First-principles data

crystal; system; functional; remark; quadrupole coupling C_Q of ¹⁷O [MHz]
a-InGaZnO4 (low density, 5.24 g/cc); "O atom (bonded to 1 In and 2 Ga; 3.22 Å from the defect) at an O vacancy holding one H (charge -1; as H on metal; the missing O was bonded to 1 In, 1 Ga and 1 Zn; nearest metals Zn at 1.6 Å, Ga at 2.1 Å, In at 2.7 Å, In at 3.6 Å and In at 3.7 Å)"; LAK on r2SCAN geometries; "such values missed their lab check; a learned potential made the glass; metals trap two of the electrons, and in HSE06 such forms are almost never as stable as charge +1; includes a lasting rearrangement of the glass"; -3.43